DFT results

| compound | symmetry | case | theory | remark | result |
|---|---|---|---|---|---|
| 2H-molybdenum disulfide | - | point defect Hf_{Mo} | HSE06 | - | (0/-) acceptor level above the valence band 0.26 eV; (0/-) acceptor level below the conduction band 1.20 eV; (-/2-) double acceptor level above the valence band 0.79 eV; (-/2-) double acceptor level below the conduction band 0.67 eV |
| monoclinic Sc2SrF8 | C2/m | point defect Hf_{Sc} | r²SCAN with HSE06 band edges | further charges may be stable; Its formation energy is below zero at every Fermi level, so either the crystal takes up this defect in bulk, or a competing phase that would limit it isn't listed | (+/0) donor level above the valence band 6.49 eV; (+/0) donor level below the conduction band 1.62 eV |
| ottemannite Sn2S3 | Pnma | F on S's site, site 4c at 0.28 0.25 0.71 | r²SCAN+rVV10 with HSE06 band edges | - | (+/-) transition level above the valence band 0.84 eV; (+/-) transition level below the conduction band 0.41 eV |
| orthorhombic rubidium cadmium chloride | Pnma | point defect V_{Rb} | r²SCAN+rVV10 with HSE06 band edges | further charges may be stable | (0/-) acceptor level above the valence band 1.61 eV; (0/-) acceptor level below the conduction band 3.51 eV |
| monoclinic Ti4Lu2O11 | C2/c | point defect Nb_{Ti}, frac. coords [0.03, 0.48, 0.4], Wyckoff symbol 8f | DD-RSH-CAM | - | (+/0) donor level above the valence band 4.67 eV; (+/0) donor level below the conduction band 1.34 eV; (0/-) acceptor level above the valence band 5.56 eV; (0/-) acceptor level below the conduction band 0.45 eV |
| orthorhombic AuAgBa4O6 | Cmcm | point defect Ag_{Ba}, on the 8e position, fractional coordinates 0.35, 0, 0 | HSE06 | - | (0/-) acceptor level above the valence band 0.34 eV; (0/-) acceptor level below the conduction band 2.72 eV; (-/3-) transition level above the valence band 2.21 eV; (-/3-) transition level below the conduction band 0.85 eV |
| C16H12N2O8 | P-1 | O vacancy, site 2i at 0.31 0.17 0.72 | r²SCAN+rVV10 with HSE06 band edges | Its formation energy is below zero at every Fermi level, so either the crystal takes up this defect in bulk, or a competing phase that would limit it isn't listed | (+/0) donor level above the valence band 0.68 eV; (+/0) donor level below the conduction band 2.56 eV |
| tetragonal BeCd3Te4 | I-42m | point defect Te_{Cd}, on the 2a site, fractional coordinates 0, 0, 0 | r²SCAN+rVV10 with HSE06 band edges | - | (2+/+) double donor level above the valence band 0.02 eV; (2+/+) double donor level below the conduction band 2.05 eV; (+/0) donor level above the valence band 0.41 eV; (+/0) donor level below the conduction band 1.65 eV; (0/-) acceptor level above the valence band 1.35 eV; (0/-) acceptor level below the conduction band 0.71 eV |
| orthorhombic strontium stannate | Cmcm | point defect Li_{Sr} | HSE06 | further charges may be stable | (+/0) donor level above the valence band 0.33 eV; (+/0) donor level below the conduction band 3.79 eV; (0/-) acceptor level above the valence band 0.77 eV; (0/-) acceptor level below the conduction band 3.35 eV |
| 2H-tungsten disulfide | - | V_{S}-V_{S} pair | r2SCAN | v_S–v_S(-2) has its parts in two layers | (-/2-) double acceptor level above the valence band 1.27 eV |
| zinc telluride | - | point defect Zr_{Zn} | HSE06 | - | (2+/+) double donor level above the valence band 0.66 eV; (2+/+) double donor level below the conduction band 1.67 eV; (+/0) donor level above the valence band 1.43 eV; (+/0) donor level below the conduction band 0.89 eV |
| tetragonal LiRb5O2Te | P4/mmm | point defect V_{Rb}, on the 1a site, fractional coordinates 0, 0, 0 | r²SCAN+rVV10 with HSE06 band edges | further charges may be stable | (0/-) acceptor level above the valence band 0.63 eV; (0/-) acceptor level below the conduction band 1.32 eV |
| cesium bismuth bromide perovskite | - | point defect Se_{Br}, on the 3e position, fractional coordinates 0.5, 0, 0 | r²SCAN+rVV10 with HSE06 band edges | - | (+/0) donor level above the valence band 0.75 eV; (+/0) donor level below the conduction band 2.39 eV; (0/-) acceptor level above the valence band 0.95 eV; (0/-) acceptor level below the conduction band 2.18 eV |
| rhombohedral zinc hexafluorotitanate | R-3 | point defect Al_{Ti} | DD-RSH-CAM | further charges may be stable | (+/0) donor level above the valence band 3.23 eV; (+/0) donor level below the conduction band 7.52 eV; (0/-) acceptor level above the valence band 4.00 eV; (0/-) acceptor level below the conduction band 6.74 eV |
| orthorhombic Sr3TeS2 | Immm | point defect N_{S} | r²SCAN+rVV10 with HSE06 band edges | - | (+/0) donor level above the valence band 0.19 eV; (+/0) donor level below the conduction band 2.45 eV; (0/-) acceptor level above the valence band 1.02 eV; (0/-) acceptor level below the conduction band 1.62 eV |
| orthorhombic ordered BaSe0.8S0.2 | Immm | point defect H_{i} | r²SCAN+rVV10 with HSE06 band edges | - | (+/-) transition level above the valence band 1.79 eV; (+/-) transition level below the conduction band 1.05 eV |